Computed values

SiO2 on Si(001) (model 3), Si atom (bonded to 4 Si at 2.35 to 2.48 Å; 2.2 Å from the defect's centre; 7.6 Å into the Si from the interface) at a Si vacancy (charge -1; spin moment 1 μB; 8.8 Å into the Si from the interface) in a stack | r²SCAN ΔSCF on HSE06 geometries (remark: atoms' shifts narrowly missed their lab check; one small model of the interface; the mean of any spin-split line; atoms move off their sites; the frozen core made Si's shifts 12% too large in test molecules) | E_B(Si 2p, with defect) − E_B(Si 2p, same atom without defect): -0.47 eV